| formula | system | theory | remark | energy cost of removal at the easiest site found, with any ligands abstracted from the surface [eV] |
|---|---|---|---|---|
| 4H-SiC(11$\bar{2}$0) with 18.6 F per nm² adsorbed onto the initially bare surface | removal of one surface atom as SiF3(g), 1.07 nm^2 surface supercell | r²SCAN+rVV10 | not checked against measurements; a rebuilt layer, which a real surface needn't reach; an upper bound | 3.43 |
| Br-adsorbed Si(111) (θ = 5.2 Br/nm², clean starting surface: 2×2 with adatoms and rest atoms) | removal of one surface atom as SiBr2(g), 1.53 nm^2 surface supercell | RPBE//r²SCAN+rVV10 | not checked against measurements; a rebuilt layer, which a real surface needn't reach; an upper bound | 2.19 |
| HF/fluorinated α-Al$_2$O$_3$(0001), θ(HF) = 5.8 nm⁻², bridging F before adsorption 15.3 nm⁻² | removal of one surface atom as AlF3(g), 1.37 nm^2 surface supercell | r²SCAN+rVV10 | not checked against measurements; a rebuilt layer, which a real surface needn't reach; an upper bound | 4.35 |